First-principles data

When brittle cleavage parallel to the (211) crystallographic plane of SrO [Fm-3m] (cleaved between atomic layers 1.05 Å apart, each surface terminated by both Sr and O) is calculated with r2SCAN (remark: on a k-mesh that may miss the band edges), the theoretical bandgap at a rigid opening displacement of 0.15 Å is 3.76 eV, the theoretical bandgap at a rigid opening displacement of 0.3 Å is 3.66 eV, the theoretical bandgap at a rigid opening displacement of 0.45 Å is 3.49 eV, the theoretical bandgap at a rigid opening displacement of 0.6 Å is 3.29 eV, the theoretical bandgap at a rigid opening displacement of 0.8 Å is 3.02 eV and the theoretical bandgap at a rigid opening displacement of 0.87 Å is 2.92 eV.